First-principles data

PBE run on CoNiSi2 (Pmc21), (010) surface, 5.7 Å film (remark: doubtful: it includes the strain energy of another functional's geometry) finished: E_surf = 3.13 J/m2
r2SCAN+rVV10 run on CaPd2P2 (I4/mmm), (100) surface, 6.2 Å film (remark: doubtful: it includes the strain energy of another functional's geometry) finished: E_surf = 1.26 J/m2
PET-MAD-S 1.6+D3(BJ) (machine-learned potential) run on YSc2InN4 (C2/m), (010) surface, 8.2 Å film finished: E_surf = 2.78 J/m2
PET-OMat-S (machine-learned potential) run on InGaAlSb3 (Imm2), (100) surface, 11.1 Å film finished: E_surf = 0.43 J/m2
PET-OMat-S (machine-learned potential) run on Ti (Fm-3m), (110) surface, 11.5 Å thick finished: E_surf = 1.77 J/m2; vs measured: Ti (P63/mmc): mean surface energy 1.7 J/m²
SevenNet-0 (machine-learned potential) run on ordered Mg0.5Zn0.5F2 (P-421m), (100) surface, 7.1 Å thick finished: E_surf = 0.56 J/m2
vdW-DF-cx run on Co-Cu-Al compound CoCuAl2 (P4/mmm), (110) surface, 12.2 Å thick (remark: doubtful: it includes the strain energy of another functional's geometry) finished: E_surf = 1.92 J/m2
PBE run on Nb-W-Mo compound Nb2W2Mo (C2/m), (100) surface, 12.9 Å thick (remark: doubtful: it includes the strain energy of another functional's geometry) finished: E_surf = 2.84 J/m2
RPBE run on InGaN2 (Cm), (010) surface, 5.0 Å film (remark: doubtful: it includes the strain energy of another functional's geometry) finished: E_surf = 1.40 J/m2
PET-OMat-S (machine-learned potential) run on GaAlAsBi (R3m), (11-20) surface, 6.3 Å thick finished: E_surf = 0.38 J/m2
PBEsol run on fcc Ru, (111) surface, 4.4 Å thick finished: E_surf = 2.62 J/m2
r2SCAN+rVV10 run on InGaNAs (P3m1), (11-20) surface, 7.5 Å thick (remark: doubtful: it includes the strain energy of another functional's geometry) finished: E_surf = 0.72 J/m2
PBEsol run on ZrO2 (P42/nmc), (100) surface, 5.4 Å film (remark: doubtful: it includes the strain energy of another functional's geometry) finished: E_surf = 1.77 J/m2; vs measured: ZrO2 (tetragonal, P42/nmc): mean surface energy 0.9 J/m² (powder, nanostructure, surface enthalpy, nanocrystalline, area from XRD crystallite size, oxide melt solution calorimetry)
PBE run on titanium oxide TiO2 (Pnma), (010) surface, 7.5 Å thick finished: E_surf = 0.35 J/m2; vs measured: TiO2 (rutile, P42/mnm): mean surface energy 2.2 J/m² (surface enthalpy)
r2SCAN run on Cu2S (P43212), (001) surface, 7.8 Å film finished: E_surf = 0.54 J/m2
PBEsol run on palladium nickel germanide PdNiGe2 (Pmc21), (010) surface, 6.0 Å thick finished: E_surf = 1.68 J/m2
SevenNet-0 (machine-learned potential) run on Mg-Hg compound MgHg2 (I4/mmm), (101) surface, 10.5 Å thick finished: E_surf = 0.26 J/m2
PET-MAD-S 1.6 (machine-learned potential) run on TaWC (P3m1), (11-20) surface, 6.1 Å film finished: E_surf = 3.77 J/m2
LDA run on Ni-In-Bi compound Ni3In2Bi2 (C2/m), (001) surface, 15.4 Å thick finished: E_surf = 0.95 J/m2
PBEsol run on lanthanum yttrium sulfide LaYS3 (P3m1), (11-20) surface, 6.7 Å thick finished: E_surf = 0.77 J/m2
PBEsol run on rock-salt SnSe (Fm-3m), (001) surface, 9.0 Å film (remark: doubtful: it includes the strain energy of another functional's geometry) finished: E_surf = 0.30 J/m2
PBE run on TiGeSi (P21/c), (010) surface, 4.9 Å thick (remark: doubtful: it includes the strain energy of another functional's geometry) finished: E_surf = 1.66 J/m2
PET-MAD-S 1.6 (machine-learned potential) run on Ni-Cu compound NiCu3 (Pmmm), (110) surface, 6.2 Å thick finished: E_surf = 1.76 J/m2
WC run on HgZnTe2 (R3m), (11-20) surface, 11.1 Å film (remark: doubtful: it includes the strain energy of another functional's geometry) finished: E_surf = 0.27 J/m2